Calculated properties

MgSc3Se (space group Cmmm) by BEEF-vdW => density of states within about 0.2 eV of the Fermi level 0.886 states/eV per atom